1. CsKSbF6 (P3m1), on the lattice of CsKBiF6: MS-PBEl electronic DOS in a window of about ±0.2 eV centered on the Fermi energy 0.515 states/eV per atom